Computed values

clean Si(001)-2×1, reaction SiF4(g) → SiF3* + F* (dissociative adsorption; the two halves go to the two atoms of one dimer) at whichever two nearby dimer atoms give the lowest path (bare Si and bare Si), 2.36 nm² cell
functional: r²SCAN+rVV10
Si-Si distance at the transition state (a bond that the reaction forms): 2.85 Å
F-Si distance at the transition state (a bond that the reaction forms): 2.08 Å
Si-F distance at the transition state (a bond that the reaction breaks): 1.67 Å
lower bound on the transition state's imaginary frequency: 118 cm-1